DFT results

HSE06 on r2SCAN geometries gives an O atom (bonded to 4 In; 3.57 Å from the defect) at interstitial H (charge -1; as a hydroxyl; nearest metals Zn at 2.2 Å, In at 2.3 Å, In at 2.4 Å, In at 2.6 Å and Zn at 2.7 Å) in amorphous ternary oxide containing indium and zinc in a mole ratio of 2 to 1 (remark: such values missed their lab check; a learned potential made the glass; it may ionize in a larger cell; metals trap two of the electrons, and in HSE06 such forms are almost never as stable as charge +1; includes a lasting rearrangement of the glass) a quadrupole coupling C_Q of ¹⁷O of -1.44 MHz.